Calculated properties

## bare W(110) surface, reaction SiMe3(OMe) → SiMe3* + OMe* (SiMe3(OMe) = methoxytrimethylsilane), cell footprint 1.13 nm²
optB88-vdW//r2SCAN+rVV10 results
remark: not checked against measurements
reaction energy from the separated reactants to the adsorbed products, with the surface annealed: -1.70 eV

## alpha-TeO2 (space group P41212), Si on Te's site
HSE06 results
remark: a further charge may be stable
highest stable charge state: 0.00 e
lowest stable charge state: -2 e